First-principles data

We ran HSE06 hybrid DFT on N on O's site next to Si on La's site in hexagonal La2O3 [P-3m1] (charge -1, spin 1/2, on the O site with 4 La at a mean 2.39 Å, about C1 symmetry, nucleus: La with 7 O at 2.32 to 2.74 Å, 6.71 Å from the atom with the most spin) (remark: this charge is never the stable one; the cell is far too small for this state; the isotropic part lacks core polarization) and found that its isotropic hyperfine constant a_iso of ¹³⁹La is 23.4 MHz and its lanthanum-139 axial hyperfine parameter b (with A∥ = a + 2b) is -0.39 MHz.